## Rb4HCl2Br [P2/m, #10], uniaxial strain ∥ [100]: +1%
G0W0+BSE results
energy of the lowest bright exciton: 5.126 eV
refractive index at 589 nm with excitons: 1.624

## La6Sn2ON [Fm-3m, #225]
r2SCAN results
density: 6.954 g/cm³
mean distance to the nearest neighbour: 2.741 Å
lattice constant a: 10.17 Å
mean distance from O to its 6 nearest neighbours: 2.562 Å
mean distance from N to its 6 nearest neighbours: 2.522 Å

## Fe5SiAs [P4/mmm, #123]
HSE06 results
net magnetic moment: 1.92 μB per atom

## Ca2Co2Ge2C [C2/m, #12]
PET-OMat-S (machine-learned potential) results
shear modulus (Hill average): 46.70 GPa
Young's modulus (Hill average): 115.7 GPa
Poisson's ratio (Hill average): 0.239
longitudinal speed of sound in a polycrystal: 5.212 km/s
transverse speed of sound in a polycrystal: 3.052 km/s
elastic Debye temperature: 393.3 K